Simulation summary

| compound | system | method | remark | C_Q(¹⁷O) [MHz] |
|---|---|---|---|---|
| amorphous Ga-Zn oxide (Ga:Zn = 5:1) | O atom (bonded to 2 Ga and 1 Zn; 3.35 Å from the defect) at an O vacancy (charge +2; the missing O was bonded to 2 Ga and 1 Zn; nearest metals Zn at 2.2 Å, Ga at 2.4 Å, Ga at 2.9 Å, Zn at 3.3 Å and Ga at 3.3 Å) | HSE06 on r2SCAN geometries | such values missed their lab check; a learned potential made the glass; includes a lasting rearrangement of the glass | 5.65 |